Computed values

Q: What does PBEsol give for InGd3Mg2 (Cmmm, No. 65)?
A: The cell volume per atom is 26.7 A^3/atom.

Q: What does evGW@r2SCAN give for Na2HPSe4 (P1, No. 1) (same cell size and shape as Cu2HPSe4)?
A: The theoretical VBM–CBM gap is 3.19 eV.

Q: What does SevenNet-l3i5+D3(BJ) (machine-learned potential) give for Hg2Zn3S4Se (I-4m2, No. 119)?
A: The formation energy is -0.58 eV atom⁻¹.

Q: What does r2SCAN give for ordered Ge0.4Si0.6 (Imma, No. 74)?
A: The hole effective mass (harmonic mean over directions) is 0.172 m_0.